Calculated properties

At the rVV10 level, monoclinic Sn$_2$HfS$_4$Se$_2$ (C2/m, monoclinic) (remark: without LO-TO splitting) shows a highest zone-center phonon frequency of 301 cm⁻¹.

According to r2SCAN meta-GGA, orthorhombic TcBr$_3$ (Pmmn, orthorhombic) has a density of states within about 0.4 eV of the Fermi level of 0.860 states/eV per atom.

According to HSE06 hybrid DFT, the (1 0 0) facet of tetragonal Zn$_2$WTi$_5$ (I4/mmm, tetragonal) (11.3 Å thick layer) (remark: doubtful: it includes the strain energy of another functional's geometry) has a surface energy of 2.17 J/m².

According to DFT (PBEsol), the (0 0 1) facet of orthorhombic BiMnSe$_2$Br (Pnma, orthorhombic) (12.7 Å thick layer) (remark: not the ground state) has a largest spin moment on one atom of 4.299 μB.